First-principles data

trigonal Ti3O(0001) on top of trigonal La2O3(0001) was studied in r2SCAN+rVV10, where its d_min (film–substrate) equals 2.03 angstrom and its interfacial dipole shift equals 2.60 eV. Within r²SCAN, Ni2As (Cmc21, No. 36) is found to have a net magnetization of 0.00 μB per atom.